Computed values

PBE run on Ni4Ga3Ge in R3 finished: ρ_calc = 8.39 g/cm³, crystal binding energy relative to isolated atoms = 4.20 eV per atom, density of states at the Fermi energy = 0.26 per eV per atom
HSE06 run on sodium cyanide in Imm2, No. 44 finished: computed bandgap energy = 7.09 eV
r²SCANh run on Ca2Sn2Ge3O12 in I41/acd finished: computed bandgap energy = 4.07 eV
HSE06 run on ClCuHgS in Pbam, No. 55 finished: computed bandgap energy = 1.89 eV; vs experimental value: ClCuHgS (orthorhombic): band gap = 1.52 eV (298 K)
r2SCAN run on Eu6O12Te in R-3, No. 148 finished: ρ_calc = 7.48 g/cm³, ΔE vs. competing phases = -61 meV/atom, crystal binding energy relative to isolated atoms = 5.44 eV per atom
r2SCAN run on Zr3Pt3Al2 in P63/mcm finished: ΔHf = -1.09 eV per atom
DD-RSH-CAM run on BH5Mg in I-4, No. 82 finished: computed DD-RSH-CAM Eg(min. direct) − Eg(fundamental) = 0.08 eV
HSE06 run on platinic bromide in P2/c, No. 13 finished: computed Eg (direct) = 1.93 eV